transition state in the aqueous oxidation of the Ge-Ge bond of Ge(GeH3)3-GeH3 (a cluster model of germanium) by peracetic acid with HF, 3 further explicit waters, etchant at 1 mol/L, its parts already together, one-step oxidation; at this point: 2 Ge-O bonds form, Ge-Ge breaks and O-O breaks / ωB97M-V/SMD//B3LYP-D4 (remark: probably too high, as this functional overestimates saddles with a long O-O bond) / Ge-Ge Wiberg bond order (bond to the leaving group) 0.74 / intrinsic atomic orbital charge on the central Ge -0.04 e / intrinsic atomic orbital charge on the leaving Ge 0.38 e / Ge-O Wiberg bond order (forming bond) 0.18